Computed values

We ran rev-vdW-DF2 on the CH2C(CH2)CHO* + O* → CH2C(CH2)CO* + OH* step on the (10-11) surface of Ru (remark: not checked against measurements) and found that its reaction energy at infinite separation of the adsorbed species is 0.42 eV.

We ran r2SCAN+rVV10//rev-vdW-DF2 on MoBr4* → MoBr3* + Br* on Mo(110) precovered with 5.3 Br/nm² (cell cross-section 1.12 nm^2) (remark: this method puts whole depositions too far uphill; it may split as it lands; the layer rearranges into a higher form than its reference, and a lower one may exist) and found that its reaction energy at infinite separation of the adsorbed species is -0.47 eV.